Computed values

Formula & Symmetry & System & Method & Remark & Result \\
\hline
La in place of Hf at the 180° domain wall on (010) in polar orthorhombic (Pca21) HfO2 & - & with the tetragonal pattern reversed and the polar layers in register, which is locally Pbca, charge -1, defect at (0, 0, 0) of the non-polar parent's cell, one defect per 53 Å² of wall & r2SCAN+rVV10 & not checked against measurements; uncorrected for its images' field, which can attract the wall & defect binding energy at the domain wall, where positive values favour binding 0.082 eV; magnitude of ΔE between the domains on either side of the wall 0.000 eV \\
F at the position of one O atom in amorphous Al2O3 between Ru(0001) electrodes & - & 8.2 Å from the electrode's outer plane at interface 1, in the amorphous Al2O3, at a site bonded to 3 Al, 10.5×10¹³ per cm² & HSE06 hybrid DFT & one site in one model; includes another atom's leaving its site; includes a wider rearrangement of the stack; run without spin; not checked against measurements & formation energy with the electron reservoir at the electrode Fermi level and F2 and O2 molecules as the atomic reservoirs -2.69 eV \\
hydroxylated monoclinic ZrO2(-111) facet bearing 4.5 bridging OH groups per square nanometer & - & tetrakis(dimethylamido)hafnium adsorbed on a full inhibitor layer of butanal (bound by butanal + H* → C4H9O*; 3.0 per nm²), less one molecule per cell,, 1.33 nm² cell, gas at 10 Pa & transition-state theory on r2SCAN+rVV10 & not checked against measurements; with estimated vibrations & base-10 logarithm of the equilibrium fractional coverage of the intact adsorbate at 250 °C, without reactions -1.9 \\
reaction [NbO(OH)3(H2O)2] + H4SiO4 ⇌ [NbO(H3SiO4)(OH)2(H2O)2] + H2O in aqueous solution & - & ligand, in any protonation state: silicate & ωB97M-V/SMD//B3LYP-D4 with no outer waters & not checked against measurements, and ωB97M-V/SMD's mean absolute error on binding constants is 8.1 log units & decimal logarithm of the equilibrium constant K at 25 °C 2.9; ΔG°_rxn(25 °C) -16.6 kJ mol⁻¹ \\
XeF2 on defective single-layer MoS2 (unsupported), with 1 in 16 S sites of the top S layer vacant & - & coverage 0.72 per nm², intact & ωB97M-V//r2SCAN+rVV10 & not checked against measurements; at best metastable, as a reacted form is lower in r2SCAN+rVV10 & E_ads (negative for stable adsorption) -0.39 eV \\
the gas-phase reaction SiMe3(NEt2) + H2O → SiMe3(OH) + HNEt2 & - & - & PBE0-D3(BJ) & not checked against measurements; the barrier from the reactants' complex may be much higher & single-step enthalpy of the transition state relative to separated reactants at 298 K 80.4 kJ mol⁻¹; entropy of activation at 298 K and 1 bar (elementary step, from separated reactants) -166 J/(mol K) \\
near-interfacial V_O defect with one N atom added, a-HfO2 on a-InGa3Zn2O8 & - & 1.0 Å into the amorphous HfO2 from interface 1 & TASK & one site in one model; shallow levels aren't counted; includes a wider rearrangement of the stack & preferred charge state for a Fermi level at the valence band top of amorphous InGa3Zn2O8 4 e; stable charge state at the CBM of amorphous InGa3Zn2O8 -1 e \\
free-standing h-BN monolayer with one N vacancy and one P atom on its surface & - & the relaxed defect's two sides differ, and one is called the upper & rev-vdW-DF2 on r2SCAN+rVV10 geometries & barely checked against measurements & BE at the most stable site (vs. gas-phase atom, positive if bound) 7.18 eV; energy relative to an adatom on the pristine sheet (at its deepest site) -7.02 eV \\
oxygen vacancy in amorphous In–Zn–O (In:Zn = 1:5) & - & 150-atom sample no. 6, Fermi level at the conduction band minimum, against ½O2 & HSE06 hybrid DFT & a learned potential made the glass; not checked against measurements; corrected for the glass's own relaxation & defect formation energy at the lowest-energy site, q = +2 1.93 eV; defect formation energy at the lowest-energy site, q = 0 2.44 eV \\
shorted FeCAP made of (111)-oriented Pca21 Hf0.5Zr0.5O2 and Ru(0001) electrodes & - & 6 cation planes thick, ordered alloy, hcp Ru strained to fit the film, abrupt single-domain model, polarization counted from cubic fluorite, polarized from bottom to top, with one O vacancy just above cation plane 1 from the bottom (by its place in the cubic fluorite), on a site that is threefold in the bulk, one per 45 Å², neutral cell, planes counted from the interface that the polarization points away from & r2SCAN+rVV10 & not checked against measurements & cation–anion polar displacement along the film normal in cation plane 1 0.00 angstrom; cation–anion polar displacement along the film normal in cation plane 2 0.20 angstrom; cation–anion polar displacement along the film normal in cation plane 3 0.19 angstrom; cation–anion polar displacement along the film normal in cation plane 4 0.19 angstrom; cation–anion polar displacement along the film normal in cation plane 5 0.19 angstrom; cation–anion polar displacement along the film normal in cation plane 6 0.24 angstrom \\
CuAu-I Ga0.5Al0.5As & - & Er_{Al}, an ordered alloy & DD-RSH-CAM & - & only stable charge state q 0.00 e \\
tetragonal (P42/nmc) HfO2 doped with Sn on 3.12% of the cation sites, plus uncompensated vacancies on 1.56% of the O sites & - & stress-free, one quasi-random Hf31SnO63 cell & r2SCAN+rVV10 & the cell is held, and may deform if free & effective polar optical phonon frequency 129 cm⁻¹ \\
hydrogen-covered silicon (001)-2×1 surface with a single subsurface carbon atom immediately under the reacting site & - & reaction H* + H* → H2(g) (recombinative desorption) at neighbouring atoms of two dimers in one row (Si-H and Si-H), 2.36 nm² cell & transition-state theory on RPBE//r2SCAN+rVV10 & r2SCAN+rVV10 missed its lab check on barriers & log10[k(400 °C)/s⁻¹] -4.5; log10[k(600 °C)/s⁻¹] -0.4; log10[k(800 °C)/s⁻¹] 2.3; log10[k(1000 °C)/s⁻¹] 4.1 \\
gaseous H2O2 & - & name: hydrogen peroxide & ωB97X-D3(BJ) & - & R_O–H 0.966 angstrom; oxygen–oxygen distance 1.430 angstrom \\
interstitial O in a stack of monoclinic ZrO2(010) between TiN(001) electrodes & - & 4.1 Å inside the electrode from interface 1, 9.2×10¹³ per cm² & DFT (PBEsol) & one site in one model; the defect moves or rebonds away from this site; only metastable here & Bader charge of the O atom -1.38 e \\
Al(CH3)3* fragmentation step giving Al(CH3)2* + CH3* on an Rh(111) slab & - & - & RPBE//rev-vdW-DF2 & - & activation energy from the adsorbed reactant 0.02 eV; transition-state energy referenced to the vapor-phase reactant -0.84 eV \\
the aqueous cleavage of the Si-C bond of Si(OH)3-CH2SiH3 (a cluster model of SiC or SiCO) by OH⁻ with N(CH3)4⁺ & - & 3 further explicit waters, etchant at 1 mol/L, its parts already together, associative path & PBE0-D3(BJ)/SMD//B3LYP-D4 & this method missed its lab check & G(reactant complex) − G(separated reactants) at 25 °C -17.9 kJ mol⁻¹; free energy of the Si–O bond-forming transition state TS1 relative to the isolated reactants at 25 °C 49.8 kJ mol⁻¹; ΔG(INT) vs. separated reactants (adduct, 25 °C) 27.3 kJ mol⁻¹; Gibbs free energy of TS2 (Si–C bond cleavage with H transfer) relative to the separated reactants at 25 °C 91.2 kJ mol⁻¹; product-complex free energy at 25 °C, referenced to the free reactants -91.5 kJ mol⁻¹ \\
monoclinic HfO2 & - & (Zr_{Hf} + v_{O}) complex, on the O site with 3 Hf neighbours at a mean 2.08 Å, net spin 0 μB at charge +2 and 1 μB at charge +1 & HISS & such barriers missed their lab check, and real ones can be far lower & Eb (Marcus), electron capture, q = +2 0.23 eV \\
Y-doped anatase TiO2 with 2 Y substituting for Ti and 1 oxygen vacancy per 16 formula units & - & lowest arrangement found, stress-free, space group Pm, the ideal anatase cell's axes a ≤ b & DFT-LDA & not checked against measurements; the anatase cell is probably only metastable & lattice parameter a 3.766 angstrom; unit cell parameter b 3.776 angstrom; unit-cell dimension c 9.835 angstrom; volume per formula unit 34.96 Å³; greatest deviation of any interaxial angle from 90° 0.1 degrees \\
gas-phase reaction WO2Cl2⁻ → WOCl2⁻ + O & - & - & ωB97M-V//ωB97X-D3(BJ) & not checked against measurements & energy of dissociation at 0 K 7.14 eV \\
Cr-substituted polar orthorhombic Hf0.5Zr0.5O2 with Cr on 12.5% of cation sites and 3.12% of the O sites vacant to compensate it & - & stress-free, one quasi-random Hf14Zr14Cr4O62 cell, single domain, axis 1 the long one and 3 along the polarization as counted from fluorite & DFT-LDA & not checked against measurements & piezoelectric modulus e33 -2.05 C/m²; piezoelectric modulus e31 -0.92 C/m²; piezoelectric modulus e32 -1.29 C/m²; piezoelectric modulus e15 -0.02 C/m²; piezoelectric modulus e24 0.64 C/m² \\
cubic Co & Fm-3m & unsupported (100) film with a thickness of 1.21 nm, made, 7 atomic layers, 300 K, current along [011] & DFT (PBEsol) & not checked against measurements & ballistic conductance per unit width at E − EF = -0.2 eV 23.3 G₀/nm; ballistic conductance per unit width at E − EF = -0.1 eV 22.9 G₀/nm; ballistic conductance per unit width at E − EF = +0.1 eV 22.2 G₀/nm; ballistic conductance per unit width at E − EF = +0.2 eV 24.5 G₀/nm \\
Mo(110), with half a layer of O in threefold hollows (2×1) & - & C atom (in CH3; bonded to 3 H, and to 3 Mo of the surface) of reacted AlMe3 (split into C2H6Al (on O) and CH3 (on Mo)), coverage 0.89 per nm² & r2SCAN ΔSCF on r2SCAN+rVV10 geometries & not checked against measurements; other products may be lower & C 1s core-level shift with respect to C bound to 3 H and Al in gaseous TMA, after addition of the adsorbate-free surface work function -0.65 eV; initial-state part of the C 1s shift (relative to C bonded to 3 H and Al in gaseous AlMe3, after adding the adsorbate-free surface's work function) 2.39 eV; final-state (screening) part of the C 1s shift (relative to C bonded to 3 H and Al in gaseous AlMe3, after adding the adsorbate-free surface's work function) -3.04 eV \\
A-type La2O3 & - & Sn_{La}, with the pure elements as reservoirs & r2SCAN with HSE06 band edges & not checked against measurements & formation energy with the Fermi level at midgap 5.66 eV; thermodynamically stable charge state at EF = E_VBM + Eg/2 1 e \\
amorphous-phase InGaZnO4 & - & O atom (bonded to 1 In, 1 Ga and 2 Zn at 1.85 to 2.44 Å), defect-free, quenched sample 3 & LAK on r2SCAN geometries & such values missed their lab check; a learned potential made the glass & ¹⁷O QCC (C_Q) 3.27 MHz \\
surface reaction CH3NHC_ads → CH2NHC_ads + H_ads on single-crystal Ir(111) & - & - & rev-vdW-DF2 & not checked against measurements & ΔrE for separately adsorbed species 0.36 eV \\
zinc-blende Si0.5Ge0.5 & - & Re_{Si}, an ordered alloy, net spin 1 μB at charge 0 and 0 μB at charge -1 & DD-r2SCAN & such values missed their lab check & Franck–Condon energy EFC in final charge state 0, from the ground-state geometry of initial charge state -1 0.05 eV; S (q = 0, from the q = -1 geometry) 1.8; effective mode energy in charge state 0, one-dimensional 0/-1 configuration coordinate 26 meV; Franck–Condon energy EFC in final charge state -1, from the ground-state geometry of initial charge state 0 0.05 eV; S (q = -1, from the q = 0 geometry) 1.8; effective mode energy in charge state -1, one-dimensional 0/-1 configuration coordinate 27 meV \\
HfSiO4 & I41/amd & interstitial Na & r2SCAN with HSE06 band edges & a lower state may be missing; the carriers may be the host's own; a further charge may be stable & only stable charge state q 1 e \\
isolated neutral Sr–Sb diatomic system & - & lowest electronic state found, head-on collision, by centre-of-mass energy & scalar-relativistic CCSD(T) & not checked against measurements & r_min at 1 eV 2.422 angstrom; r_min at 3 eV 2.195 angstrom; r_min at 10 eV 1.881 angstrom; r_min at 30 eV 1.568 angstrom; r_min at 100 eV 1.235 angstrom; r_min at 300 eV 0.950 angstrom \\
hexagonal LaGaBi2 & P6/mmm & r2SCAN structure & PBEsol + Boltzmann transport with a constant mean free path & the same calculation in r2SCAN missed its lab check; without dispersion, so weakly bound layers or chains may lie too far apart; a component's sign depends on the scattering that is assumed; so anisotropic that a polycrystal's value can lie far from the mean & normal Hall coefficient at 295 K (low field along a, negative for n-type conduction) -2.34 ×10⁻¹⁰ m³/C; ordinary Hall resistivity per unit field ρH/B at 295 K for weak B along c (negative for electron-like conduction) 21.3 ×10⁻¹⁰ m³/C; 295 K ordinary Hall coeff. (low field, avg. over directions, − for electrons, + for holes) 5.53 ×10⁻¹⁰ m³/C \\
the reaction 7/3 Al(CH3CH(CH2)CH3)3(g) + 1/3 [CuI]3(g) → CuAl2(s) + 1/3 AlI3(g) + 7 CH3C(CH2)CH3(g) + 7/2 H2(g) & - & - & rev-vdW-DF2 & this method missed its lab check, putting depositions too far uphill & electronic reaction energy ΔEr 3.55 eV; ΔG_rxn (200 °C, each gas at 1 bar) -3.13 eV; ΔG_rxn (300 °C, each gas at 1 bar) -4.31 eV; ΔG_rxn (400 °C, each gas at 1 bar) -5.49 eV \\
hexagonal BaGaGe & P6_3/mmc & r2SCAN structure & DFT (PBEsol) & - & vF (Fermi-surface average) 4.70 ×10⁵ m/s \\